FeMnB2 in Imm2, orthorhombic / hybrid DFT (HSE06) (remark: doubtful: a missing or small moment may come from starting with too little spin, or none) / formation energy from the elements 0.5 eV atom⁻¹
cubic perovskite HfSnO3 / rSCAN / atomic volume 14 Å^3/atom